anti-ReO3 Cu3N, Mg substituting for Cu; HSE06; (1+/0) donor level above the valence band: 0.85 eV; (1+/0) donor level below the conduction band: 0.02 eV
rhombohedral magnesium mercury sulfide Mg4HgS5 (space group #160), S vacancy, site 3a at 0 0 0.95; HSE06 (remark: further charges may be stable); (2+/0) transition level above the valence band: 0.73 eV; (2+/0) transition level below the conduction band: 1.56 eV; (0/2−) transition level above the valence band: 2.09 eV; (0/2−) transition level below the conduction band: 0.20 eV